Computed values

Q: What does transition-state theory on r2SCAN+rVV10 give for the reaction Hf(OtBu)4 → C16H35HfO4* + H* (by C-H scission; Hf(OtBu)4 = tetrakis(tert-butoxo)hafnium) at a full inhibitor layer of (dimethylamino)trimethylsilane (bound by SiMe3(NMe2) → SiC5H14N* + ½ H2; 1.9 per nm²) on bare Ru(0001) (1.57 nm² cell, gas at 10 Pa) (remark: not checked against measurements; an unconfirmed saddle; the inhibitors move aside, over an unknown barrier; with estimated vibrations)?
A: The Arrhenius activation energy for reaction from the adsorbed state (250 °C) is 1.03 eV and the common logarithm of the forward reaction rate coefficient (per second, from the adsorbed state) at 250 °C is 1.4.

Q: What does r2SCAN+rVV10 give for tetrakis(dimethylamido)hafnium adsorbed on a full inhibitor layer of ethanol (bound by EtOH → C2H5O* + ½ H2; 7.8 per nm²) on bare cubic TaN(100), distorted (1.54 nm² cell) (remark: its electronic state is in doubt; the ideal slab's distortion is peculiar to this cell)?
A: The shortest C–H distance between the molecule and an inhibitor (C in the molecule, H in the inhibitor) is 2.77 angstrom, the vertical position of the precursor's Hf atom relative to the topmost non-hydrogen atom of the unperturbed layer, positive above is 4.2 angstrom and the net Bader charge of the adsorbed molecule is 0.01 e.

Q: What does transition-state theory on rev-vdW-DF2//r2SCAN+rVV10 give for bis(ethylcyclopentadienyl)ruthenium adsorbed on a full inhibitor layer of aniline (bound by aniline → C6H6N* + ½ H2; 2.7 per nm²), less one molecule per cell, on bare W(110) (1.48 nm² cell) (remark: not checked against measurements; with estimated vibrations)?
A: The Arrhenius desorption activation energy of the intact molecule at 250 °C is 0.82 eV, the log10 of the molecular desorption rate constant in s⁻¹ at 150 °C is 8.4, the log10 of the molecular desorption rate constant in s⁻¹ at 250 °C is 10.3 and the log10 of the molecular desorption rate constant in s⁻¹ at 350 °C is 11.6.

Q: What does transition-state theory on ωB97M-V//r2SCAN+rVV10 give for the reaction [C9H21NO3Si]H* + Hf(NMe2)4 → [C9H21NO3Si]Hf(NMe2)3* + HNMe2 (Hf(NMe2)4 = tetrakis(dimethylamido)hafnium) at a full inhibitor layer of (3-aminopropyl)triethoxysilane (bound by APTES → SiC9H22NO3* + H*; 1.7 per nm²), less one molecule per cell, on amorphous Si3N4 with 4.3 NH2 and 4.3 NH per nm² (1.16 nm² cell, gas at 10 Pa) (remark: not checked against measurements; its edge-sharing tetrahedra may be unusually reactive; one patch of a glass that a learned potential made; the slab has a lower form; with estimated vibrations)?
A: The log₁₀ of the net reaction rate per surface site (s⁻¹) at 150 °C, side reactions ignored is -14.3, the log₁₀ of the net reaction rate per surface site (s⁻¹) at 250 °C, side reactions ignored is -13.1 and the log₁₀ of the net reaction rate per surface site (s⁻¹) at 350 °C, side reactions ignored is -12.3.